Relaxed structures from a DFT study of a neutral S atom on As's site in clean GaAs(001)-c(4×4)β

They can include metastable forms and reference structures, such as a clean host or a free molecule. Learned potentials proposed many of the starting structures, and made any amorphous part.

A slab (As61Ga48H12S), relaxed in r2SCAN+rVV10 with the first 28 atoms held:
122
Lattice="11.2954 0 0 0 11.2954 0 0 0 32.5" pbc="T T F"
H 3.413 0.589 6
H 9.061 0.589 6
H 5.058 2.235 6
H 10.706 2.235 6
H 0.589 3.413 6
H 6.237 3.413 6
H 3.413 6.237 6
H 9.061 6.237 6
H 5.058 7.882 6
H 10.706 7.882 6
H 0.589 9.061 6
H 6.237 9.061 6
As 4.236 1.412 6.994
As 9.883 1.412 6.994
As 1.412 4.236 6.994
As 7.06 4.236 6.994
As 4.236 7.06 6.994
As 9.883 7.06 6.994
As 1.412 9.883 6.994
As 7.06 9.883 6.994
Ga 0 0 8.406
Ga 5.648 0 8.406
Ga 2.824 2.824 8.406
Ga 8.472 2.824 8.406
Ga 0 5.648 8.406
Ga 5.648 5.648 8.406
Ga 2.824 8.472 8.406
Ga 8.472 8.472 8.406
As 1.423 1.373 9.815
As 7.071 1.373 9.819
As 4.197 4.246 9.822
As 9.845 4.246 9.814
As 1.423 7.021 9.819
As 7.07 7.021 9.814
As 4.196 9.895 9.814
As 9.845 9.894 9.821
Ga 5.611 2.784 11.203
Ga 11.258 2.786 11.193
Ga 5.609 8.434 11.19
Ga 11.258 8.433 11.203
Ga 2.748 5.574 11.269
Ga 8.397 5.572 11.257
Ga 2.75 11.221 11.259
Ga 8.397 11.222 11.269
As 4.189 1.361 12.621
As 9.842 1.372 12.62
As 4.194 7.022 12.619
As 9.833 7.009 12.619
As 1.339 4.167 12.665
As 7 4.172 12.663
As 1.351 9.82 12.665
As 6.987 9.811 12.662
Ga 2.775 2.758 14.05
Ga 5.593 5.61 14.046
Ga 8.419 8.402 14.049
Ga 8.436 2.771 14.058
Ga 11.222 5.596 14.057
Ga 2.787 8.419 14.058
Ga 5.579 11.239 14.057
Ga 11.24 11.257 14.051
As 7.012 1.352 15.444
As 4.183 4.19 15.439
As 1.359 7.005 15.444
As 9.824 9.831 15.44
As 1.364 1.357 15.476
As 9.826 4.186 15.497
As 7.008 7.001 15.479
As 4.18 9.833 15.497
Ga 5.596 2.77 16.837
Ga 2.764 5.59 16.846
Ga 11.243 8.425 16.843
Ga 11.255 2.769 16.904
Ga 8.403 5.594 16.915
Ga 5.6 8.409 16.906
Ga 2.763 11.249 16.912
Ga 8.419 11.237 16.853
As 9.828 1.324 18.282
As 4.193 1.403 18.285
As 6.977 4.147 18.295
As 1.401 4.19 18.292
As 4.15 6.98 18.288
As 9.852 7.027 18.284
As 1.321 9.825 18.288
As 7.024 9.85 18.291
Ga 8.417 2.736 19.683
Ga 5.51 5.512 19.699
Ga 11.276 5.607 19.677
Ga 2.739 8.414 19.683
Ga 8.468 8.465 19.697
Ga 11.234 11.236 19.739
Ga 5.605 11.279 19.678
Ga 2.8 2.797 19.751
As 6.984 6.983 20.942
As 9.916 4.107 21.017
As 4.106 9.916 21.018
As 1.371 1.37 21.091
As 7.016 1.351 21.16
As 1.352 7.015 21.16
As 9.842 9.842 21.233
As 4.166 4.166 21.298
Ga 8.428 5.542 22.227
Ga 5.543 8.428 22.226
Ga 8.533 0.109 22.642
Ga 11.283 2.75 22.558
Ga 0.111 8.534 22.641
Ga 2.749 11.282 22.559
Ga 5.521 2.573 22.675
Ga 2.572 5.52 22.676
As 7.228 4.158 23.809
As 9.704 6.901 23.772
As 4.159 7.228 23.807
As 6.901 9.704 23.773
As 10.052 1.327 24.134
As 1.326 10.051 24.136
As 4.06 1.294 24.17
As 1.294 4.06 24.171
S 6.154 6.153 24.841
As 7.826 7.825 25.179
As 8.935 3.246 25.291
As 10.675 5.158 25.281
As 3.247 8.933 25.291
As 5.158 10.674 25.281

A slab (As61Ga48H12S, net moment 1 μB), relaxed in r2SCAN+rVV10 with the first 28 atoms held:
122
Lattice="11.2954 0 0 0 11.2954 0 0 0 32.5" pbc="T T F"
H 3.413 0.589 6
H 9.061 0.589 6
H 5.058 2.235 6
H 10.706 2.235 6
H 0.589 3.413 6
H 6.237 3.413 6
H 3.413 6.237 6
H 9.061 6.237 6
H 5.058 7.882 6
H 10.706 7.882 6
H 0.589 9.061 6
H 6.237 9.061 6
As 4.236 1.412 6.994
As 9.883 1.412 6.994
As 1.412 4.236 6.994
As 7.06 4.236 6.994
As 4.236 7.06 6.994
As 9.883 7.06 6.994
As 1.412 9.883 6.994
As 7.06 9.883 6.994
Ga 0 0 8.406
Ga 5.648 0 8.406
Ga 2.824 2.824 8.406
Ga 8.472 2.824 8.406
Ga 0 5.648 8.406
Ga 5.648 5.648 8.406
Ga 2.824 8.472 8.406
Ga 8.472 8.472 8.406
As 1.423 1.373 9.815
As 7.07 1.373 9.82
As 4.196 4.246 9.821
As 9.845 4.246 9.815
As 1.422 7.021 9.819
As 7.071 7.021 9.813
As 4.197 9.895 9.814
As 9.845 9.894 9.821
Ga 5.609 2.785 11.203
Ga 11.258 2.785 11.192
Ga 5.61 8.434 11.19
Ga 11.258 8.433 11.203
Ga 2.748 5.574 11.268
Ga 8.396 5.573 11.258
Ga 2.749 11.221 11.26
Ga 8.397 11.222 11.269
As 4.188 1.361 12.622
As 9.843 1.372 12.62
As 4.195 7.02 12.617
As 9.833 7.009 12.619
As 1.339 4.166 12.664
As 6.995 4.174 12.664
As 1.351 9.819 12.666
As 6.988 9.812 12.661
Ga 2.773 2.757 14.052
Ga 8.433 2.773 14.053
Ga 5.589 5.611 14.053
Ga 11.223 5.595 14.055
Ga 2.791 8.417 14.056
Ga 8.42 8.404 14.051
Ga 5.581 11.239 14.055
Ga 11.239 11.255 14.053
As 7.015 1.352 15.441
As 4.178 4.187 15.446
As 1.363 7.002 15.441
As 9.825 9.83 15.446
As 1.361 1.356 15.478
As 9.82 4.189 15.492
As 7.007 7.006 15.482
As 4.183 9.831 15.493
Ga 5.602 2.769 16.835
Ga 11.25 8.419 16.842
Ga 11.239 2.764 16.896
Ga 2.755 5.585 16.854
Ga 8.404 5.601 16.915
Ga 5.604 8.416 16.911
Ga 2.767 11.246 16.907
Ga 8.418 11.24 16.857
As 9.823 1.326 18.292
As 4.202 1.392 18.277
As 6.986 4.147 18.291
As 1.366 4.188 18.289
As 4.154 6.98 18.283
As 9.858 7.031 18.287
As 1.327 9.822 18.285
As 7.029 9.86 18.303
Ga 8.407 2.735 19.699
Ga 2.785 2.786 19.707
Ga 5.527 5.523 19.689
Ga 11.241 5.59 19.7
Ga 2.743 8.409 19.678
Ga 8.493 8.487 19.702
Ga 11.232 11.225 19.736
Ga 5.61 11.285 19.701
As 7.026 6.982 20.924
As 4.122 9.894 21.022
As 1.401 1.335 21.072
As 9.874 4.105 21.069
As 1.337 7.013 21.138
As 6.998 1.383 21.193
As 4.138 4.163 21.229
As 9.854 9.866 21.266
Ga 5.613 8.436 22.207
Ga 8.369 5.525 22.307
Ga 0.034 2.731 22.508
Ga 2.594 5.531 22.615
Ga 2.758 11.24 22.567
Ga 8.55 0.175 22.67
Ga 5.457 2.621 22.667
Ga 0.11 8.497 22.654
As 4.257 7.138 23.731
As 6.929 4.332 23.844
As 9.701 6.891 23.8
As 6.954 9.722 23.764
As 1.372 4.031 24.117
As 4.052 1.273 24.164
As 10.169 1.351 24.179
As 1.393 9.957 24.151
S 9.23 3.243 25.132
As 5.999 6.149 25.196
As 7.884 7.898 25.213
As 3.324 8.852 25.247
As 10.734 5.032 25.254
As 5.181 10.655 25.252

A slab (As61Ga48H12S, net moment 1 μB), relaxed in r2SCAN+rVV10 with the first 28 atoms held:
122
Lattice="11.2954 0 0 0 11.2954 0 0 0 32.5" pbc="T T F"
H 3.413 0.589 6
H 9.061 0.589 6
H 5.058 2.235 6
H 10.706 2.235 6
H 0.589 3.413 6
H 6.237 3.413 6
H 3.413 6.237 6
H 9.061 6.237 6
H 5.058 7.882 6
H 10.706 7.882 6
H 0.589 9.061 6
H 6.237 9.061 6
As 4.236 1.412 6.994
As 9.883 1.412 6.994
As 1.412 4.236 6.994
As 7.06 4.236 6.994
As 4.236 7.06 6.994
As 9.883 7.06 6.994
As 1.412 9.883 6.994
As 7.06 9.883 6.994
Ga 0 0 8.406
Ga 5.648 0 8.406
Ga 2.824 2.824 8.406
Ga 8.472 2.824 8.406
Ga 0 5.648 8.406
Ga 5.648 5.648 8.406
Ga 2.824 8.472 8.406
Ga 8.472 8.472 8.406
As 1.423 1.374 9.816
As 7.071 1.373 9.818
As 4.197 4.246 9.822
As 9.845 4.247 9.814
As 1.423 7.021 9.819
As 7.07 7.021 9.814
As 4.197 9.895 9.814
As 9.845 9.894 9.821
Ga 5.611 2.784 11.201
Ga 11.257 2.787 11.193
Ga 5.609 8.434 11.191
Ga 11.259 8.433 11.202
Ga 2.748 5.575 11.269
Ga 8.396 5.572 11.258
Ga 2.75 11.221 11.26
Ga 8.397 11.223 11.269
As 4.19 1.361 12.62
As 9.841 1.373 12.621
As 4.194 7.021 12.62
As 9.833 7.009 12.617
As 1.338 4.168 12.665
As 6.999 4.17 12.664
As 1.351 9.82 12.665
As 6.987 9.813 12.662
Ga 2.776 2.758 14.047
Ga 5.591 5.606 14.048
Ga 8.42 8.405 14.047
Ga 8.435 2.77 14.061
Ga 11.221 5.597 14.057
Ga 2.788 8.418 14.059
Ga 5.58 11.24 14.057
Ga 11.24 11.257 14.051
As 7.011 1.351 15.449
As 4.176 4.189 15.444
As 1.356 7.006 15.445
As 9.825 9.832 15.442
As 1.366 1.357 15.473
As 9.827 4.187 15.498
As 7.011 6.999 15.473
As 4.181 9.833 15.497
Ga 5.591 2.769 16.839
Ga 11.245 8.429 16.847
Ga 11.26 2.769 16.899
Ga 2.753 5.588 16.852
Ga 8.407 5.602 16.914
Ga 5.603 8.403 16.897
Ga 2.762 11.248 16.911
Ga 8.42 11.236 16.856
As 9.837 1.327 18.278
As 4.189 1.398 18.288
As 1.388 4.189 18.306
As 6.973 4.159 18.286
As 4.142 6.987 18.28
As 9.861 7.029 18.29
As 1.323 9.829 18.294
As 7.033 9.831 18.287
Ga 8.424 2.752 19.658
Ga 5.499 5.523 19.686
Ga 11.266 5.608 19.702
Ga 2.736 8.414 19.689
Ga 8.486 8.466 19.711
Ga 5.598 11.248 19.658
Ga 11.236 11.239 19.748
Ga 2.791 2.791 19.756
As 6.974 6.987 20.935
As 9.881 4.124 21.039
As 4.107 9.907 21.025
As 7.04 1.325 21.085
As 1.363 1.376 21.112
As 1.366 7.008 21.175
As 4.165 4.172 21.287
As 9.861 9.843 21.253
Ga 5.563 8.44 22.236
Ga 8.368 5.539 22.257
Ga 8.528 0.132 22.62
Ga 5.57 2.559 22.564
Ga 11.271 2.775 22.563
Ga 2.765 11.292 22.568
Ga 2.586 5.517 22.7
Ga 0.131 8.518 22.667
S 7.103 4.171 23.659
As 6.911 9.789 23.727
As 9.637 6.936 23.789
As 4.27 7.183 23.847
As 4.11 1.353 24.128
As 9.966 1.413 24.126
As 1.24 4.101 24.203
As 1.388 10.024 24.158
As 8.721 3.274 25.104
As 7.872 8.091 25.246
As 10.541 5.144 25.252
As 3.311 8.948 25.284
As 5.193 10.734 25.251
As 5.988 6.521 25.462

A slab (As61Ga48H12S), relaxed in r2SCAN+rVV10 with the first 28 atoms held:
122
Lattice="11.2954 0 0 0 11.2954 0 0 0 32.5" pbc="T T F"
H 3.413 0.589 6
H 9.061 0.589 6
H 5.058 2.235 6
H 10.706 2.235 6
H 0.589 3.413 6
H 6.237 3.413 6
H 3.413 6.237 6
H 9.061 6.237 6
H 5.058 7.882 6
H 10.706 7.882 6
H 0.589 9.061 6
H 6.237 9.061 6
As 4.236 1.412 6.994
As 9.883 1.412 6.994
As 1.412 4.236 6.994
As 7.06 4.236 6.994
As 4.236 7.06 6.994
As 9.883 7.06 6.994
As 1.412 9.883 6.994
As 7.06 9.883 6.994
Ga 0 0 8.406
Ga 5.648 0 8.406
Ga 2.824 2.824 8.406
Ga 8.472 2.824 8.406
Ga 0 5.648 8.406
Ga 5.648 5.648 8.406
Ga 2.824 8.472 8.406
Ga 8.472 8.472 8.406
As 1.423 1.373 9.815
As 7.07 1.373 9.82
As 4.197 4.247 9.82
As 9.845 4.246 9.814
As 1.423 7.021 9.82
As 7.071 7.021 9.813
As 4.197 9.895 9.815
As 9.845 9.894 9.821
Ga 5.609 2.785 11.202
Ga 11.258 2.785 11.193
Ga 5.611 8.433 11.19
Ga 11.259 8.433 11.202
Ga 2.748 5.573 11.269
Ga 8.397 5.573 11.257
Ga 2.75 11.221 11.26
Ga 8.397 11.221 11.269
As 4.187 1.363 12.622
As 9.842 1.372 12.62
As 4.197 7.018 12.617
As 9.834 7.009 12.618
As 1.34 4.165 12.665
As 6.997 4.174 12.661
As 1.351 9.82 12.664
As 6.989 9.81 12.663
Ga 2.772 2.757 14.056
Ga 8.433 2.773 14.053
Ga 5.592 5.608 14.051
Ga 11.223 5.596 14.055
Ga 2.791 8.416 14.053
Ga 8.423 8.403 14.053
Ga 5.58 11.241 14.054
Ga 11.24 11.256 14.052
As 7.013 1.352 15.441
As 4.181 4.188 15.447
As 1.363 7.003 15.439
As 9.83 9.829 15.446
As 1.358 1.355 15.481
As 9.823 4.187 15.49
As 7.01 7.001 15.481
As 4.179 9.835 15.489
Ga 5.593 2.761 16.839
Ga 11.256 8.421 16.845
Ga 11.241 2.769 16.902
Ga 2.759 5.589 16.851
Ga 8.409 5.595 16.917
Ga 5.605 8.42 16.897
Ga 2.757 11.238 16.911
Ga 8.425 11.244 16.851
As 9.826 1.324 18.295
As 4.189 1.382 18.281
As 6.984 4.14 18.287
As 1.379 4.19 18.288
As 4.146 7.004 18.274
As 9.868 7.027 18.283
As 1.323 9.82 18.305
As 7.034 9.856 18.285
Ga 8.409 2.732 19.699
Ga 2.767 2.767 19.719
Ga 5.522 5.538 19.652
Ga 11.268 5.604 19.7
Ga 2.743 8.412 19.708
Ga 8.505 8.492 19.688
Ga 5.604 11.263 19.68
Ga 11.23 11.23 19.758
As 7.026 6.989 20.887
As 9.905 4.099 21.038
As 1.368 1.352 21.116
As 4.142 9.89 21.05
As 6.993 1.342 21.169
As 4.121 4.2 21.188
As 1.349 7.017 21.18
As 9.842 9.858 21.275
Ga 8.433 5.572 22.228
Ga 5.61 8.39 22.222
Ga 5.446 2.648 22.544
Ga 11.262 2.729 22.583
Ga 2.772 11.264 22.573
Ga 8.49 0.113 22.688
Ga 2.559 5.471 22.653
Ga 0.14 8.549 22.685
As 4.323 7.01 23.735
As 7.068 4.262 23.752
As 9.74 6.897 23.782
As 6.924 9.639 23.824
S 4.091 1.383 23.874
As 9.952 1.394 24.175
As 1.316 4.01 24.176
As 1.472 9.981 24.204
As 6.095 6.05 25.206
As 7.921 7.84 25.23
As 8.823 3.32 25.254
As 10.672 5.138 25.253
As 3.412 8.717 25.263
As 5.203 10.421 25.331

A slab (As61Ga48H12S, net moment 1 μB), relaxed in r2SCAN+rVV10 with the first 28 atoms held:
122
Lattice="11.2954 0 0 0 11.2954 0 0 0 32.5" pbc="T T F"
H 3.413 0.589 6
H 9.061 0.589 6
H 5.058 2.235 6
H 10.706 2.235 6
H 0.589 3.413 6
H 6.237 3.413 6
H 3.413 6.237 6
H 9.061 6.237 6
H 5.058 7.882 6
H 10.706 7.882 6
H 0.589 9.061 6
H 6.237 9.061 6
As 4.236 1.412 6.994
As 9.883 1.412 6.994
As 1.412 4.236 6.994
As 7.06 4.236 6.994
As 4.236 7.06 6.994
As 9.883 7.06 6.994
As 1.412 9.883 6.994
As 7.06 9.883 6.994
Ga 0 0 8.406
Ga 5.648 0 8.406
Ga 2.824 2.824 8.406
Ga 8.472 2.824 8.406
Ga 0 5.648 8.406
Ga 5.648 5.648 8.406
Ga 2.824 8.472 8.406
Ga 8.472 8.472 8.406
As 1.423 1.373 9.816
As 7.07 1.373 9.82
As 4.196 4.247 9.821
As 9.845 4.247 9.814
As 1.423 7.02 9.819
As 7.071 7.021 9.814
As 4.197 9.895 9.815
As 9.844 9.895 9.821
Ga 5.609 2.785 11.201
Ga 11.256 2.786 11.194
Ga 5.61 8.434 11.191
Ga 11.258 8.433 11.201
Ga 2.747 5.572 11.269
Ga 8.397 5.573 11.257
Ga 2.751 11.221 11.26
Ga 8.396 11.222 11.27
As 4.188 1.363 12.622
As 9.84 1.372 12.622
As 4.195 7.018 12.618
As 9.834 7.01 12.618
As 1.339 4.166 12.667
As 6.997 4.173 12.661
As 1.352 9.819 12.664
As 6.988 9.812 12.665
Ga 5.591 5.607 14.05
Ga 11.241 11.255 14.05
Ga 2.771 2.756 14.054
Ga 8.43 2.773 14.055
Ga 11.222 5.597 14.057
Ga 2.79 8.415 14.055
Ga 8.423 8.404 14.051
Ga 5.579 11.243 14.056
As 7.012 1.353 15.446
As 4.18 4.186 15.446
As 1.361 7.003 15.444
As 9.832 9.829 15.445
As 1.359 1.354 15.479
As 9.821 4.188 15.492
As 7.01 7.001 15.478
As 4.178 9.835 15.49
Ga 5.589 2.761 16.843
Ga 11.242 2.768 16.898
Ga 2.758 5.585 16.851
Ga 8.405 5.597 16.916
Ga 5.607 8.419 16.895
Ga 11.255 8.424 16.85
Ga 2.755 11.236 16.911
Ga 8.429 11.243 16.851
As 9.834 1.322 18.296
As 4.184 1.378 18.285
As 6.98 4.143 18.289
As 1.378 4.183 18.289
As 4.144 7.004 18.269
As 9.864 7.029 18.285
As 1.321 9.824 18.312
As 7.039 9.854 18.283
Ga 8.413 2.731 19.689
Ga 2.758 2.757 19.728
Ga 5.515 5.542 19.651
Ga 11.267 5.602 19.692
Ga 2.745 8.411 19.705
Ga 8.506 8.495 19.693
Ga 5.607 11.257 19.675
Ga 11.235 11.237 19.775
As 7.015 6.998 20.887
As 9.904 4.098 21.033
As 4.147 9.885 21.048
As 1.376 1.344 21.153
As 6.995 1.345 21.153
As 4.113 4.197 21.183
As 1.346 7.014 21.169
As 9.839 9.866 21.289
Ga 8.423 5.57 22.209
Ga 5.608 8.394 22.237
Ga 5.433 2.634 22.525
Ga 11.25 2.736 22.595
Ga 2.541 5.457 22.644
Ga 2.821 11.266 22.601
Ga 8.473 0.127 22.691
Ga 0.156 8.555 22.675
As 7.057 4.259 23.727
As 4.319 6.974 23.72
As 9.726 6.911 23.753
S 4.169 1.347 23.874
As 6.919 9.627 23.857
As 9.921 1.416 24.188
As 1.277 4.039 24.196
As 1.523 9.938 24.21
As 6.093 6.023 25.189
As 7.925 7.827 25.222
As 8.793 3.341 25.255
As 10.637 5.168 25.256
As 3.378 8.609 25.291
As 5.222 10.234 25.515

A slab (As61Ga48H12S), relaxed in r2SCAN+rVV10 with the first 28 atoms held:
122
Lattice="11.2954 0 0 0 11.2954 0 0 0 32.5" pbc="T T F"
H 3.413 0.589 6
H 9.061 0.589 6
H 5.058 2.235 6
H 10.706 2.235 6
H 0.589 3.413 6
H 6.237 3.413 6
H 3.413 6.237 6
H 9.061 6.237 6
H 5.058 7.882 6
H 10.706 7.882 6
H 0.589 9.061 6
H 6.237 9.061 6
As 4.236 1.412 6.994
As 9.883 1.412 6.994
As 1.412 4.236 6.994
As 7.06 4.236 6.994
As 4.236 7.06 6.994
As 9.883 7.06 6.994
As 1.412 9.883 6.994
As 7.06 9.883 6.994
Ga 0 0 8.406
Ga 5.648 0 8.406
Ga 2.824 2.824 8.406
Ga 8.472 2.824 8.406
Ga 0 5.648 8.406
Ga 5.648 5.648 8.406
Ga 2.824 8.472 8.406
Ga 8.472 8.472 8.406
As 1.423 1.373 9.816
As 7.07 1.373 9.819
As 4.197 4.246 9.821
As 9.846 4.246 9.814
As 1.423 7.021 9.819
As 7.07 7.021 9.817
As 4.196 9.895 9.814
As 9.845 9.894 9.821
Ga 5.61 2.784 11.201
Ga 11.257 2.786 11.194
Ga 5.608 8.435 11.192
Ga 11.258 8.433 11.201
Ga 2.748 5.573 11.268
Ga 8.399 5.571 11.259
Ga 2.749 11.221 11.261
Ga 8.396 11.222 11.268
As 4.187 1.363 12.621
As 9.841 1.37 12.621
As 4.191 7.021 12.619
As 9.838 7.008 12.619
As 1.341 4.165 12.665
As 6.999 4.169 12.663
As 1.349 9.819 12.665
As 6.986 9.816 12.663
Ga 5.591 5.608 14.044
Ga 8.421 8.404 14.044
Ga 2.773 2.756 14.053
Ga 8.433 2.766 14.059
Ga 11.229 5.596 14.058
Ga 2.783 8.416 14.058
Ga 5.579 11.246 14.058
Ga 11.239 11.256 14.053
As 4.183 4.19 15.442
As 9.821 9.828 15.442
As 1.362 1.355 15.477
As 7.009 1.355 15.456
As 9.827 4.185 15.488
As 1.361 7.003 15.456
As 7.009 7.002 15.471
As 4.178 9.834 15.488
Ga 5.592 2.779 16.851
Ga 11.248 2.768 16.9
Ga 2.773 5.587 16.859
Ga 8.408 5.596 16.9
Ga 5.603 8.413 16.89
Ga 11.237 8.424 16.851
Ga 2.762 11.242 16.909
Ga 8.417 11.231 16.859
As 9.817 1.325 18.277
As 4.195 1.39 18.278
As 1.389 4.192 18.284
As 7 4.163 18.302
As 4.166 7.003 18.295
As 9.847 7.01 18.294
As 1.324 9.814 18.285
As 7.007 9.844 18.302
Ga 8.411 2.725 19.698
Ga 2.793 2.79 19.721
Ga 5.511 5.514 19.683
Ga 11.282 5.602 19.698
Ga 2.73 8.408 19.7
Ga 8.498 8.496 19.683
Ga 11.216 11.219 19.721
Ga 5.599 11.282 19.699
S 7.003 7.006 20.912
As 1.356 1.358 21.048
As 9.893 4.116 21.019
As 4.116 9.893 21.024
As 7.005 1.356 21.171
As 4.17 4.173 21.248
As 1.358 7.004 21.171
As 9.837 9.839 21.248
Ga 8.435 5.573 22.243
Ga 5.571 8.44 22.259
Ga 11.286 2.724 22.548
Ga 2.72 11.288 22.548
Ga 8.51 0.108 22.664
Ga 5.495 2.603 22.659
Ga 2.605 5.498 22.663
Ga 0.112 8.515 22.659
As 7.083 4.296 23.777
As 9.714 6.925 23.776
As 4.297 7.081 23.79
As 6.928 9.713 23.792
As 10.028 1.347 24.128
As 3.976 1.371 24.127
As 1.367 3.98 24.129
As 1.343 10.032 24.129
As 8.89 3.301 25.185
As 10.709 5.12 25.186
As 6.116 6.097 25.209
As 7.914 7.893 25.209
As 3.295 8.897 25.19
As 5.111 10.715 25.19

A slab (As61Ga48H12S), relaxed in r2SCAN+rVV10 with the first 28 atoms held:
122
Lattice="11.2954 0 0 0 11.2954 0 0 0 32.5" pbc="T T F"
H 3.413 0.589 6
H 9.061 0.589 6
H 5.058 2.235 6
H 10.706 2.235 6
H 0.589 3.413 6
H 6.237 3.413 6
H 3.413 6.237 6
H 9.061 6.237 6
H 5.058 7.882 6
H 10.706 7.882 6
H 0.589 9.061 6
H 6.237 9.061 6
As 4.236 1.412 6.994
As 9.883 1.412 6.994
As 1.412 4.236 6.994
As 7.06 4.236 6.994
As 4.236 7.06 6.994
As 9.883 7.06 6.994
As 1.412 9.883 6.994
As 7.06 9.883 6.994
Ga 0 0 8.406
Ga 5.648 0 8.406
Ga 2.824 2.824 8.406
Ga 8.472 2.824 8.406
Ga 0 5.648 8.406
Ga 5.648 5.648 8.406
Ga 2.824 8.472 8.406
Ga 8.472 8.472 8.406
As 1.423 1.373 9.814
As 7.071 1.373 9.82
As 4.197 4.246 9.823
As 9.845 4.246 9.814
As 1.423 7.021 9.82
As 7.071 7.021 9.813
As 4.196 9.895 9.814
As 9.845 9.894 9.822
Ga 5.611 2.784 11.205
Ga 11.258 2.785 11.191
Ga 5.61 8.434 11.188
Ga 11.258 8.433 11.204
Ga 2.748 5.575 11.271
Ga 8.397 5.573 11.256
Ga 2.749 11.221 11.258
Ga 8.396 11.222 11.271
As 4.187 1.359 12.621
As 9.844 1.372 12.62
As 4.196 7.023 12.618
As 9.832 7.008 12.619
As 1.338 4.164 12.665
As 7.001 4.174 12.663
As 1.35 9.822 12.665
As 6.987 9.81 12.662
Ga 5.595 5.612 14.047
Ga 2.772 2.755 14.051
Ga 8.44 2.773 14.056
Ga 11.219 5.593 14.055
Ga 2.79 8.423 14.056
Ga 8.42 8.403 14.052
Ga 5.576 11.236 14.055
Ga 11.239 11.256 14.055
As 7.013 1.351 15.432
As 4.182 4.189 15.436
As 1.359 7.005 15.432
As 9.824 9.831 15.444
As 1.363 1.356 15.482
As 9.827 4.185 15.504
As 7.009 7.002 15.484
As 4.179 9.833 15.504
Ga 5.6 2.767 16.823
Ga 2.761 5.593 16.834
Ga 11.247 8.418 16.839
Ga 8.413 11.241 16.85
Ga 11.251 2.762 16.913
Ga 8.407 5.6 16.922
Ga 5.606 8.413 16.914
Ga 2.757 11.245 16.922
As 9.815 1.324 18.285
As 4.215 1.397 18.283
As 6.984 4.128 18.294
As 1.394 4.212 18.291
As 4.132 6.986 18.287
As 9.863 7.026 18.286
As 1.321 9.811 18.29
As 7.024 9.86 18.294
Ga 8.421 2.735 19.71
Ga 2.779 2.775 19.698
Ga 5.542 5.543 19.653
Ga 11.265 5.605 19.705
Ga 2.737 8.418 19.709
Ga 8.482 8.478 19.689
Ga 11.216 11.217 19.728
Ga 5.602 11.269 19.704
As 6.998 6.993 20.934
As 9.903 4.113 21.046
As 4.111 9.906 21.043
As 1.365 1.362 21.053
As 6.996 1.367 21.171
S 4.167 4.165 21.176
As 1.367 6.995 21.171
As 9.839 9.838 21.252
Ga 5.587 8.443 22.245
Ga 8.441 5.584 22.257
Ga 11.287 2.719 22.543
Ga 2.718 11.284 22.547
Ga 8.495 0.095 22.686
Ga 5.518 2.606 22.691
Ga 2.603 5.515 22.689
Ga 0.093 8.492 22.688
As 7.096 4.298 23.795
As 9.734 6.883 23.83
As 4.297 7.099 23.782
As 6.882 9.735 23.821
As 10.032 1.343 24.129
As 3.922 1.426 24.121
As 1.43 3.918 24.119
As 1.345 10.027 24.132
As 8.907 3.276 25.216
As 10.744 5.075 25.211
As 6.093 6.108 25.219
As 7.887 7.901 25.22
As 3.279 8.897 25.215
As 5.077 10.736 25.209
